Compound, Space group, System, Method, Remark, E_surf [J m-2]
InBi (indium bismuthide), "P-6m2, hexagonal", "(11-20) surface, slab thickness = 5.1 Å", AM05, doubtful: it includes the strain energy of another functional's geometry, 0.37
Al4Cu2Fe(0001), "R-3m, rhombohedral", slab thickness = 19.7 Å, r2SCAN meta-GGA, doubtful, 1.31
PbSnSe2, P4/nmm, "(100) surface, 8.5 Å film", DFT-LDA, doubtful: it includes the strain energy of another functional's geometry, 0.40
NiSb2O6 (nickel antimonate), "P42/mnm, tetragonal", "(100) surface, slab thickness = 7.0 Å", r2SCAN meta-GGA, -, 1.47
MoGeSi(110), "P4/mmm, tetragonal", slab thickness = 4.6 Å, DFT (PBEsol), -, 2.07
Al5TaTi4(110), "P2/m, monoclinic", slab thickness = 10.3 Å, r2SCAN+SOC, -, 2.22
Ir2SrSi2(100), "I4/mmm, tetragonal", slab thickness = 12.3 Å, DFT-LDA, doubtful: it includes the strain energy of another functional's geometry, 1.92
Al2AsSb(11-20), "P3m1, trigonal", slab thickness = 4.2 Å, HSE12, doubtful: it includes the strain energy of another functional's geometry, 0.53
Ag2HgSiS3Te, Cm, "(010) surface, 11.9 Å film", PET-MAD-S 1.6 (machine-learned potential), -, 0.27
NiFe2Mn(11-20), "P3m1, trigonal", slab thickness = 4.9 Å, DFT (PBEsol), doubtful, 3.03
Y5RuIr4, P4/mmm, "(110) surface, 9.6 Å film", DFT (PBEsol), -, 1.58
AgBiOSe, P4/nmm, "(101) surface, 11.0 Å film", HSEsol+SOC, doubtful: it includes the strain energy of another functional's geometry, 0.62
Al2Ga3InN6(10-10), "P31m, trigonal", slab thickness = 14.5 Å, r2SCAN meta-GGA, -, 2.16
NiRhMo2(110), "Pmmm, orthorhombic", slab thickness = 4.4 Å, DFT (PBEsol), -, 2.58
Co4Ni3, Immm, "(100) surface, 6.1 Å film", MEAM (force field), -, 2.03
Mg2GeSiO6(010), "P21/c, monoclinic", slab thickness = 10.1 Å, PBEsol+D3(BJ), doubtful: it includes the strain energy of another functional's geometry, 2.16